First-principles data

With GFN1-xTB (tight binding), we obtain for monoclinic NbWS4 [C2/m, #12] (at a pressure of 3 GPa) a DOS within ~0.4 eV of EF of 0.547 states/eV per atom.
With DFT (r2SCAN), we obtain for rhombohedral Ga [R-3m, #166] a DOS within ~0.4 eV of EF of 0.221 states/eV per atom.
Calculations on orthorhombic Ni3Ru5Ge4 [Pmm2, #25] (keeping the Co5Ni3Ge4 lattice) with DFT-PBEsol yield a DOS within ~0.4 eV of EF of 0.799 states/eV per atom.
With DFT (LDA), we obtain for orthorhombic WReMoNbS8 [Pmm2, #25] (+2% biaxial strain parallel to (010)) a DOS within ~0.4 eV of EF of 0.336 states/eV per atom, an energy relative to the unstrained structure of 9.899 meV/atom and a ⟨σ∥⟩ (tension positive) of 4.691 GPa.